Computed values

We ran LDA on polar orthorhombic (Pca21) HfO2 with Gd on 6.25% of the cation sites and compensating vacancies on 1.56% of the O sites (clamped to the polar phase's (111) plane at -1% biaxial strain, in its own lowest orientation, one quasi-random Hf30Gd2O63 cell) (remark: not checked against measurements) and found that its min(apc, bpc, cpc) is 4.979 angstrom, its intermediate axis length of the pseudocubic unit cell is 5.022 angstrom and its length of the longest pseudocubic cell edge is 5.172 angstrom.